Calculations on the 99Ru Mössbauer effect in CaRuO₄ (space group P1̄, No. 2) with r2SCAN yield a chemical isomer shift of Ru relative to ruthenium metal of 0.40 mm/s, a Ru quadrupole coupling constant of 0.76 mm/s, an electric field gradient (EFG) V_zz at ruthenium nuclei of 9.86 ×10²¹ V/m² and an electric field gradient asymmetry η at the ruthenium nucleus of 0.84. Calculations on the 99Ru Mössbauer effect in V₃Ru (space group Immm, No. 71) with r2SCAN yield a chemical isomer shift of Ru relative to ruthenium metal of 0.23 mm/s, a Ru quadrupole coupling constant of 0.39 mm/s, an electric field gradient (EFG) V_zz at ruthenium nuclei of 5.02 ×10²¹ V/m² and an electric field gradient asymmetry η at the ruthenium nucleus of 0.22. Calculations on the 99Ru Mössbauer spectrum of Zr2RuPdSb2 (space group I-42d) with r2SCAN yield a chemical isomer shift of Ru relative to ruthenium metal of -0.34 mm/s, a Ru quadrupole coupling constant of 0.05 mm/s, an electric field gradient (EFG) V_zz at ruthenium nuclei of 0.59 ×10²¹ V/m² and an electric field gradient asymmetry η at the ruthenium nucleus of 0.00. Calculations on the 99Ru Mössbauer spectrum of NbRuPt2 (space group P4/mmm) with r2SCAN yield a chemical isomer shift of Ru relative to ruthenium metal of -0.27 mm/s, a Ru quadrupole coupling constant of -0.19 mm/s, an electric field gradient (EFG) V_zz at ruthenium nuclei of -2.41 ×10²¹ V/m² and an electric field gradient asymmetry η at the ruthenium nucleus of 0.00. Calculations on the 99Ru Mössbauer spectrum of CaRuPdSi2 (space group I-4m2) with r2SCAN yield a chemical isomer shift of Ru relative to ruthenium metal of -0.37 mm/s, a Ru quadrupole coupling constant of -0.18 mm/s, an electric field gradient (EFG) V_zz at ruthenium nuclei of -2.36 ×10²¹ V/m² and an electric field gradient asymmetry η at the ruthenium nucleus of 0.00. With r2SCAN, we obtain for the 99Ru Mössbauer spectrum of SrRuF6 (space group P-1) a chemical isomer shift of Ru relative to ruthenium metal of -0.31 mm/s, a Ru quadrupole coupling constant of 1.73 mm/s, an electric field gradient (EFG) V_zz at ruthenium nuclei of 22.3 ×10²¹ V/m² and an electric field gradient asymmetry η at the ruthenium nucleus of 0.05. Calculations on the 99Ru Mössbauer spectrum of Hf10RuSb5 (space group I422) with r2SCAN yield a chemical isomer shift of Ru relative to ruthenium metal of 0.02 mm/s, a Ru quadrupole coupling constant of 0.56 mm/s, an electric field gradient (EFG) V_zz at ruthenium nuclei of 7.22 ×10²¹ V/m² and an electric field gradient asymmetry η at the ruthenium nucleus of 0.00. Calculations on the 99Ru Mössbauer spectrum of AgRuO3 (space group Pmmm) with r2SCAN yield a chemical isomer shift of Ru relative to ruthenium metal of -0.07 mm/s, a Ru quadrupole coupling constant of -0.08 mm/s, an electric field gradient (EFG) V_zz at ruthenium nuclei of -1.01 ×10²¹ V/m² and an electric field gradient asymmetry η at the ruthenium nucleus of 0.48. Calculations on the 99Ru Mössbauer spectrum of Y5Ru2Au (space group I4/mcm) with r2SCAN yield a chemical isomer shift of Ru relative to ruthenium metal of 0.24 mm/s, a Ru quadrupole coupling constant of -0.48 mm/s, an electric field gradient (EFG) V_zz at ruthenium nuclei of -6.15 ×10²¹ V/m² and an electric field gradient asymmetry η at the ruthenium nucleus of 0.23. With r2SCAN, we obtain for the 99Ru Mössbauer effect in LaRu₂GeP (space group I4mm, No. 107) a chemical isomer shift of Ru relative to ruthenium metal of -0.44 mm/s, a Ru quadrupole coupling constant of 0.20 mm/s, an electric field gradient (EFG) V_zz at ruthenium nuclei of 2.55 ×10²¹ V/m² and an electric field gradient asymmetry η at the ruthenium nucleus of 0.66. With r2SCAN, we obtain for the 99Ru Mössbauer effect in BaRu₄Sb₁₂ (space group Im3̄, No. 204) a chemical isomer shift of Ru relative to ruthenium metal of -0.53 mm/s, a Ru quadrupole coupling constant of 0.36 mm/s, an electric field gradient (EFG) V_zz at ruthenium nuclei of 4.67 ×10²¹ V/m² and an electric field gradient asymmetry η at the ruthenium nucleus of 0.00. Calculations on the 99Ru Mössbauer spectrum of Sc4Ru2GaSn (space group R-3m) with r2SCAN yield a chemical isomer shift of Ru relative to ruthenium metal of -0.08 mm/s, a Ru quadrupole coupling constant of -0.02 mm/s, an electric field gradient (EFG) V_zz at ruthenium nuclei of -0.28 ×10²¹ V/m² and an electric field gradient asymmetry η at the ruthenium nucleus of 0.00. Calculations on the 99Ru Mössbauer effect in Ac₃Cu₂RuO₉ (space group C2/m, No. 12) with r2SCAN yield a chemical isomer shift of Ru relative to ruthenium metal of 0.02 mm/s, a Ru quadrupole coupling constant of 0.25 mm/s, an electric field gradient (EFG) V_zz at ruthenium nuclei of 3.20 ×10²¹ V/m² and an electric field gradient asymmetry η at the ruthenium nucleus of 0.45. With r2SCAN, we obtain for the 99Ru Mössbauer effect in YRuSi₃ (space group I4mm, No. 107) a chemical isomer shift of Ru relative to ruthenium metal of -0.11 mm/s, a Ru quadrupole coupling constant of -0.20 mm/s, an electric field gradient (EFG) V_zz at ruthenium nuclei of -2.63 ×10²¹ V/m² and an electric field gradient asymmetry η at the ruthenium nucleus of 0.00. With r2SCAN, we obtain for the 99Ru Mössbauer spectrum of LaRuBN (space group P4/nmm) a chemical isomer shift of Ru relative to ruthenium metal of -0.03 mm/s, a Ru quadrupole coupling constant of 0.71 mm/s, an electric field gradient (EFG) V_zz at ruthenium nuclei of 9.14 ×10²¹ V/m² and an electric field gradient asymmetry η at the ruthenium nucleus of 0.00. With r2SCAN, we obtain for the 99Ru Mössbauer effect in Ru₂Rh₃Pt₃ (space group Immm, No. 71) a chemical isomer shift of Ru relative to ruthenium metal of -0.13 mm/s, a Ru quadrupole coupling constant of -0.14 mm/s, an electric field gradient (EFG) V_zz at ruthenium nuclei of -1.74 ×10²¹ V/m² and an electric field gradient asymmetry η at the ruthenium nucleus of 0.04. Calculations on the 99Ru Mössbauer effect in Ca₄MgRu (space group C2/c, No. 15) with r2SCAN yield a chemical isomer shift of Ru relative to ruthenium metal of -0.02 mm/s, a Ru quadrupole coupling constant of -0.48 mm/s, an electric field gradient (EFG) V_zz at ruthenium nuclei of -6.20 ×10²¹ V/m² and an electric field gradient asymmetry η at the ruthenium nucleus of 0.44. With r2SCAN, we obtain for the 99Ru Mössbauer effect in PuRuAsH₂ (space group Cmcm, No. 63) a chemical isomer shift of Ru relative to ruthenium metal of -0.53 mm/s, a Ru quadrupole coupling constant of 0.76 mm/s, an electric field gradient (EFG) V_zz at ruthenium nuclei of 9.75 ×10²¹ V/m² and an electric field gradient asymmetry η at the ruthenium nucleus of 0.97. With r2SCAN, we obtain for the 99Ru Mössbauer effect in RuIrF₆ (space group P312, No. 149) a chemical isomer shift of Ru relative to ruthenium metal of -0.83 mm/s, a Ru quadrupole coupling constant of 1.39 mm/s, an electric field gradient (EFG) V_zz at ruthenium nuclei of 18.0 ×10²¹ V/m² and an electric field gradient asymmetry η at the ruthenium nucleus of 0.00. With r2SCAN, we obtain for the 99Ru Mössbauer effect in Rh₂RuIrSe₈ (space group P2/m, No. 10) a chemical isomer shift of Ru relative to ruthenium metal of -0.51 mm/s, a Ru quadrupole coupling constant of -0.44 mm/s, an electric field gradient (EFG) V_zz at ruthenium nuclei of -5.62 ×10²¹ V/m² and an electric field gradient asymmetry η at the ruthenium nucleus of 0.84. With r2SCAN, we obtain for the 99Ru Mössbauer effect in La₃RuSn₂ (space group Pnma, No. 62) a chemical isomer shift of Ru relative to ruthenium metal of -0.19 mm/s, a Ru quadrupole coupling constant of 0.93 mm/s, an electric field gradient (EFG) V_zz at ruthenium nuclei of 12.0 ×10²¹ V/m² and an electric field gradient asymmetry η at the ruthenium nucleus of 0.86. Calculations on the 99Ru Mössbauer effect in Cs₂NaRuCl₆ (space group P3̄m1, No. 164) with r2SCAN+rVV10 yield a chemical isomer shift of Ru relative to ruthenium metal of -0.66 mm/s, a Ru quadrupole coupling constant of 1.35 mm/s, an electric field gradient (EFG) V_zz at ruthenium nuclei of 17.4 ×10²¹ V/m² and an electric field gradient asymmetry η at the ruthenium nucleus of 0.69. With r2SCAN, we obtain for the 99Ru Mössbauer spectrum of CaLa2RuC4 (space group C2/m) a chemical isomer shift of Ru relative to ruthenium metal of -0.06 mm/s, a Ru quadrupole coupling constant of -1.83 mm/s, an electric field gradient (EFG) V_zz at ruthenium nuclei of -23.6 ×10²¹ V/m² and an electric field gradient asymmetry η at the ruthenium nucleus of 0.16. With r2SCAN, we obtain for the 99Ru Mössbauer effect in TaCoRuSn (space group F4̄3m, No. 216) a chemical isomer shift of Ru relative to ruthenium metal of -0.28 mm/s and a Ru quadrupole coupling constant of 0.00 mm/s.